Computed values

Within r2SCAN meta-GGA, SrIrIn₂ in Cmcm, No. 63 is found to have a magnetic moment per atom of 0.00 Bohr magnetons per atom.
akimotoite (MgSiO₃) in R3̄, No. 148 was studied in r2SCAN meta-GGA, where its magnetic moment per atom equals 0.00 Bohr magnetons per atom.
Within r2SCAN meta-GGA, Ti₃Nb₂C₄ in C2/m, No. 12 is found to have a magnetic moment per atom of 0.00 Bohr magnetons per atom.
Ni₇SbAs₂ in I4/mmm, No. 139 was studied in r2SCAN meta-GGA, where its magnetic moment per atom equals 0.00 Bohr magnetons per atom.